When ordered Ru<sub>2</sub>Si<sub>1.5</sub>Ge<sub>1.5</sub> (No. 21) is calculated with GGA-PBEsol, the formation energy per atom is -0.51 eV/atom. We ran HSE on Ru<sub>2</sub>Pt<sub>3</sub> (No. 166) (remark: doubtful: it includes the strain energy of another functional's geometry) and found that its formation energy per atom is 0.00 eV/atom.